r²SCAN gives a Zn atom (bonded to 4 O; 3.18 Å from the defect) at an O vacancy with one H 2.6 Å away (charge -1; as H on metal; the missing O was bonded to 2 In and 2 Zn; the metals nearest to the vacant site are Zn at 1.6 Å, In at 1.9 Å, In at 2.1 Å, Zn at 2.5 Å and Zn at 3.5 Å) in amorphous indium gallium zinc oxide with an atomic ratio of In:Ga:Zn = 2:1:1 (remark: not checked against measurements; a learned potential made the glass; metals trap two of the electrons, and in HSE06 such forms are almost never as stable as charge +1; without the cell's charged background, about 0.2 eV higher per unit of positive charge; with the core hole its sign may differ) an initial-state Zn 1s core-level binding energy shift relative to the Zn average in the defect-free film of 0.37 eV and a Zn 1s binding energy shift without final-state effects, relative to the same atom in the absence of the defect of 0.19 eV. r²SCAN gives a Zn atom (bonded to 4 O and 1 H; to 4 O without the defect; 2.11 Å from the defect) at interstitial H (charge -1; as H on metal; nearest metals Ga at 1.5 Å, Zn at 2.1 Å, Ga at 2.7 Å, Zn at 2.9 Å and Ga at 3.1 Å) in amorphous Ga-Zn oxide (Ga:Zn = 1:1) (remark: not checked against measurements; a learned potential made the glass; usually not the lowest form at this charge; without the cell's charged background, about 0.2 eV higher per unit of positive charge; with the core hole its sign may differ) an initial-state Zn 1s core-level binding energy shift relative to the Zn average in the defect-free film of 0.02 eV and a Zn 1s binding energy shift without final-state effects, relative to the same atom in the absence of the defect of 0.10 eV. r²SCAN gives a Zn atom (bonded to 4 O and 1 H; to 4 O without the defect; 1.74 Å from the defect) at interstitial H (charge -1; as H on metal; nearest metals Ga at 1.7 Å, Zn at 1.7 Å, Ga at 3.0 Å, Ga at 3.1 Å and Ga at 3.2 Å) in amorphous Ga-Zn oxide (Ga:Zn = 5:1) (remark: not checked against measurements; a learned potential made the glass; usually not the lowest form at this charge; includes a lasting rearrangement of the glass; without the cell's charged background, about 0.2 eV higher per unit of positive charge; with the core hole its sign may differ) an initial-state Zn 1s core-level binding energy shift relative to the Zn average in the defect-free film of 0.02 eV and a Zn 1s binding energy shift without final-state effects, relative to the same atom in the absence of the defect of -0.36 eV. r²SCAN predicts that a Zn atom (bonded to 4 O; 3.08 Å from the defect) at interstitial H (charge +1; as a hydroxyl; nearest metals Ga at 2.4 Å, Zn at 2.5 Å, Ga at 2.7 Å, Zn at 2.8 Å and In at 2.9 Å) in amorphous indium gallium zinc oxide with an atomic ratio of In:Ga:Zn = 1:1:2 (remark: not checked against measurements; a learned potential made the glass; without the cell's charged background, about 0.2 eV higher per unit of positive charge; with the core hole its sign may differ) has an initial-state Zn 1s core-level binding energy shift relative to the Zn average in the defect-free film of 0.23 eV and a Zn 1s binding energy shift without final-state effects, relative to the same atom in the absence of the defect of 0.13 eV. r²SCAN predicts that a Zn atom (bonded to 4 O; 3.04 Å from the defect) at an O vacancy holding two H (charge 0; as two H on metals; the missing O was bonded to 2 In and 2 Zn; nearest metals Zn at 1.9 Å, In at 2.4 Å, Zn at 2.6 Å, In at 2.8 Å and Zn at 3.0 Å) in amorphous indium zinc oxide with an atomic In:Zn ratio of 1:2 (remark: not checked against measurements; a learned potential made the glass; with the core hole its sign may differ) has an initial-state Zn 1s core-level binding energy shift relative to the Zn average in the defect-free film of 0.00 eV and a Zn 1s binding energy shift without final-state effects, relative to the same atom in the absence of the defect of -0.16 eV. r²SCAN predicts that a Zn atom (bonded to 4 O; 2.46 Å from the defect) at interstitial H (charge +1; as a hydroxyl; nearest metals Zn at 2.5 Å, Ga at 2.5 Å, Zn at 2.5 Å, Zn at 2.6 Å and Zn at 2.7 Å) in amorphous gallium zinc oxide with an atomic Ga:Zn ratio of 1:5 (remark: not checked against measurements; a learned potential made the glass; without the cell's charged background, about 0.2 eV higher per unit of positive charge; with the core hole its sign may differ) has an initial-state Zn 1s core-level binding energy shift relative to the Zn average in the defect-free film of -0.05 eV and a Zn 1s binding energy shift without final-state effects, relative to the same atom in the absence of the defect of 0.22 eV. r²SCAN gives a Zn atom (bonded to 4 O; to 5 O without the defect; 3.22 Å from the defect) at an O vacancy (charge 0; the missing O was bonded to 1 Ga and 3 Zn; nearest metals Zn at 1.4 Å, Zn at 1.8 Å, Zn at 1.8 Å, Ga at 3.2 Å and Zn at 3.2 Å) in amorphous gallium zinc oxide with an atomic Ga:Zn ratio of 1:2 (remark: not checked against measurements; a learned potential made the glass; includes a lasting rearrangement of the glass; with the core hole its sign may differ) an initial-state Zn 1s core-level binding energy shift relative to the Zn average in the defect-free film of 0.24 eV and a Zn 1s binding energy shift without final-state effects, relative to the same atom in the absence of the defect of 0.21 eV. r²SCAN predicts that a Zn atom (bonded to 3 O; 1.88 Å from the defect) at an O vacancy (charge +2; the missing O was bonded to 4 Zn; nearest metals Zn at 1.5 Å, Zn at 1.9 Å, Zn at 2.8 Å, Zn at 2.9 Å and Zn at 3.0 Å) in amorphous indium zinc oxide with an atomic In:Zn ratio of 1:3 (remark: not checked against measurements; a learned potential made the glass; includes a lasting rearrangement of the glass; without the cell's charged background, about 0.2 eV higher per unit of positive charge; with the core hole its sign may differ) has an initial-state Zn 1s core-level binding energy shift relative to the Zn average in the defect-free film of 1.06 eV and a Zn 1s binding energy shift without final-state effects, relative to the same atom in the absence of the defect of 0.24 eV. r²SCAN predicts that a Zn atom (bonded to 4 O; to 5 O without the defect; 2.16 Å from the defect) at an O vacancy holding one H (charge +1; as H on metal; the missing O was bonded to 2 Ga and 1 Zn; nearest metals Ga at 1.8 Å, Ga at 1.9 Å, Zn at 2.2 Å, Ga at 2.9 Å and Zn at 3.4 Å) in amorphous indium gallium zinc oxide with an atomic ratio of In:Ga:Zn = 1:3:2 (remark: not checked against measurements; a learned potential made the glass; without the cell's charged background, about 0.2 eV higher per unit of positive charge; with the core hole its sign may differ) has an initial-state Zn 1s core-level binding energy shift relative to the Zn average in the defect-free film of 0.77 eV and a Zn 1s binding energy shift without final-state effects, relative to the same atom in the absence of the defect of 0.84 eV. r²SCAN predicts that a Zn atom (bonded to 5 O; 3.70 Å from the defect) at interstitial H (charge -1; as H on metal; nearest metals Zn at 1.6 Å, In at 2.2 Å, Zn at 2.6 Å, Ga at 2.7 Å and Ga at 3.1 Å) in amorphous In-Ga-Zn oxide (In:Ga:Zn = 1:3:6) (remark: not checked against measurements; a learned potential made the glass; usually not the lowest form at this charge; includes a lasting rearrangement of the glass; without the cell's charged background, about 0.2 eV higher per unit of positive charge; with the core hole its sign may differ) has an initial-state Zn 1s core-level binding energy shift relative to the Zn average in the defect-free film of 0.17 eV and a Zn 1s binding energy shift without final-state effects, relative to the same atom in the absence of the defect of 0.00 eV. r²SCAN predicts that a Zn atom (with a share of the trapped electrons; neighbours O at 1.96 and 2.02 Å; H at 1.84 Å; nearest metal Ga at 2.46 Å; 1.58 Å from the defect) at an O vacancy holding one H (charge -1; as H on metal; the missing O was bonded to 1 In, 2 Ga and 1 Zn; nearest metals Zn at 1.6 Å, Ga at 2.0 Å, Ga at 2.1 Å, In at 2.5 Å and Ga at 2.9 Å) in amorphous In-Ga-Zn oxide (In:Ga:Zn = 2:3:1) (remark: not checked against measurements; a learned potential made the glass; it may ionize in a larger cell; metals trap two of the electrons, and in HSE06 such forms are almost never as stable as charge +1; without the cell's charged background, about 0.2 eV higher per unit of positive charge; with the core hole its sign may differ) has an initial-state Zn 1s core-level binding energy shift relative to the Zn average in the defect-free film of 0.95 eV and a Zn 1s binding energy shift without final-state effects, relative to the same atom in the absence of the defect of 0.56 eV. r²SCAN predicts that a Zn atom (bonded to 4 O; 2.92 Å from the defect) at an O vacancy holding one H (charge +1; as H on metal; the missing O was bonded to 2 In, 1 Ga and 1 Zn; nearest metals In at 2.0 Å, In at 2.1 Å, Ga at 2.7 Å, Zn at 2.9 Å and Zn at 3.0 Å) in amorphous indium gallium zinc oxide with an atomic ratio of In:Ga:Zn = 3:2:1 (remark: not checked against measurements; a learned potential made the glass; without the cell's charged background, about 0.2 eV higher per unit of positive charge; with the core hole its sign may differ) has an initial-state Zn 1s core-level binding energy shift relative to the Zn average in the defect-free film of 0.01 eV and a Zn 1s binding energy shift without final-state effects, relative to the same atom in the absence of the defect of 0.15 eV. r²SCAN gives a Zn atom (bonded to 4 O; 3.15 Å from the defect) at an O vacancy with one H 3.2 Å away (charge -1; as H on metal; the missing O was bonded to 1 In, 1 Ga and 1 Zn; the metals nearest to the vacant site are In at 1.7 Å, In at 2.0 Å, In at 2.3 Å, Zn at 2.3 Å and Zn at 3.7 Å) in amorphous indium gallium zinc oxide with an atomic ratio of In:Ga:Zn = 5:1:6 (remark: not checked against measurements; a learned potential made the glass; the structure isn't a minimum in HSE06; metals trap two of the electrons, and in HSE06 such forms are almost never as stable as charge +1; without the cell's charged background, about 0.2 eV higher per unit of positive charge; with the core hole its sign may differ) an initial-state Zn 1s core-level binding energy shift relative to the Zn average in the defect-free film of 0.42 eV and a Zn 1s binding energy shift without final-state effects, relative to the same atom in the absence of the defect of -0.01 eV. r²SCAN predicts that a Zn atom (bonded to 4 O; 3.74 Å from the defect) at interstitial H (charge +1; as a hydroxyl; nearest metals Zn at 2.4 Å, Zn at 2.5 Å, Zn at 2.6 Å, Ga at 2.9 Å and Zn at 3.2 Å) in amorphous indium gallium zinc oxide with an atomic ratio of In:Ga:Zn = 2:1:3 (remark: not checked against measurements; a learned potential made the glass; includes a lasting rearrangement of the glass; without the cell's charged background, about 0.2 eV higher per unit of positive charge; with the core hole its sign may differ) has an initial-state Zn 1s core-level binding energy shift relative to the Zn average in the defect-free film of -0.15 eV and a Zn 1s binding energy shift without final-state effects, relative to the same atom in the absence of the defect of -0.32 eV. r²SCAN gives a Zn atom (bonded to 4 O; 3.48 Å from the defect) at an O vacancy holding one H (charge -1; as H on metal; the missing O was bonded to 3 Ga; nearest metals Ga at 1.2 Å, Ga at 1.8 Å, Ga at 2.8 Å, Ga at 2.9 Å and Zn at 3.5 Å) in amorphous gallium zinc oxide with an atomic Ga:Zn ratio of 2:1 (remark: not checked against measurements; a learned potential made the glass; metals trap two of the electrons; without the cell's charged background, about 0.2 eV higher per unit of positive charge; with the core hole its sign may differ) an initial-state Zn 1s core-level binding energy shift relative to the Zn average in the defect-free film of 0.16 eV and a Zn 1s binding energy shift without final-state effects, relative to the same atom in the absence of the defect of -0.09 eV. r²SCAN gives a Zn atom (bonded to 4 O; 3.76 Å from the defect) at an O vacancy (charge 0; the missing O was bonded to 1 In and 3 Zn; nearest metals Zn at 1.7 Å, Zn at 1.9 Å, Zn at 2.0 Å, In at 2.6 Å and Zn at 3.1 Å) in amorphous indium zinc oxide with an atomic In:Zn ratio of 1:5 (remark: not checked against measurements; a learned potential made the glass; it may ionize in a larger cell; with the core hole its sign may differ) an initial-state Zn 1s core-level binding energy shift relative to the Zn average in the defect-free film of -0.28 eV and a Zn 1s binding energy shift without final-state effects, relative to the same atom in the absence of the defect of 0.13 eV.